Computed values

| Crystal | System | Method | Remark | Eth (thermochemical, 0 K) [eV] |
|---|---|---|---|---|
| gas-phase dissociative ionization e⁻ + Si(nPr)(OMe)2 → Si(nPr)(OMe)⁺ + OCH3 + 2 e⁻ | - | r2SCAN-D4//ωB97X-D3(BJ) | not checked against measurements | 10.79 |
| gas-phase dissociative electron attachment e⁻ + Nb(NtBu)(NEt2)2 → Nb(NtBu)(NEt2) + NEt2⁻ | - | r2SCAN-D4//ωB97X-D3(BJ) | not checked against measurements; a ground state's spin is unsure | 3.10 |
| electron-induced dipolar dissociation of gaseous CF3CH=CF2 into F⁻ and CF2CHCF2⁺ | parent molecule: 1,1,3,3,3-pentafluoropropene | r2SCAN-D4//ωB97X-D3(BJ) | not checked against measurements | 8.96 |
| gas-phase dissociative attachment (e + Nb(NH2)5 → NH2 + Nb(NH2)4⁻) | - | ωB97M-V//ωB97X-D3(BJ) | not checked against measurements; a ground state's spin is unsure | 3.03 |
| gas-phase dissociative electron attachment e⁻ + CF3CF=CH2 → CF3 + CH2=CF⁻ | parent molecule: 2,3,3,3-tetrafluoropropene | B2GP-PLYP-D3(BJ)//ωB97X-D3(BJ) | not checked against measurements | 3.04 |
| polar dissociation of an isolated PbOCl2 molecule by electron impact to isomerized PbOCl⁺ and Cl⁻ | - | r2SCAN-D4//ωB97X-D3(BJ) | not checked against measurements | 6.62 |
| gas-phase ion-pair formation e⁻ + Nb(NEt2) → Nb⁻ + NEt2⁺ (rearranged) + e⁻ | - | B2GP-PLYP-D3(BJ)//ωB97X-D3(BJ) | not checked against measurements; an atom's spin-orbit lowering may be too small | 7.94 |
| gas-phase dissociative electron attachment e⁻ + Sn(nBu)Cl2 → SnCl2 + nBu⁻ | - | ωB97M-V//ωB97X-D3(BJ) | not checked against measurements | 0.94 |